Ca3Ag3AsP2 (P-6)
functional: r²SCAN
remark: without LO-TO splitting
highest phonon wavenumber at q = 0 (without LO–TO splitting): 254 cm^-1

Re₄Fe₂PtPd₃ (P4mm, tetragonal)
functional: HSE
calculated E_gap: 0.00 eV

Mo₂TaSe₂Te₄ (P3m1, trigonal), in the Mo₂VSe₂Te₄ lattice
functional: HSE
calculated E_gap: 0.00 eV

MnAu₆Cd (C2/m, monoclinic)
functional: LDA
remark: doubtful: it includes the strain energy of another functional's geometry
E_f: -0.02 eV/atom

Mn₃AlTe₆ (Pm, monoclinic), at 3 GPa
functional: GGA-PBEsol
density of states within about 0.2 eV of the Fermi energy: 0.504 states/eV per atom
largest on-site spin moment: 3.344 Bohr magnetons

C2N2O6S2 (C2/c), at 3 GPa
functional: HSE06+D3(BJ)
me*: 3.25 m_e

Hf₂NiSi₂ (C2/m, monoclinic), (001)-plane biaxial strain: +1.2%
functional: r²SCAN
density of states within about 0.2 eV of the Fermi energy: 0.490 states/eV per atom
E_strain: 3.519 meV atom⁻¹
mean in-plane stress σ∥ (positive = tensile): 3.144 GPa

Ni₃CoInBi (P-6m2, hexagonal)
functional: r²SCAN
cell volume per atom: 14.2 Å³/atom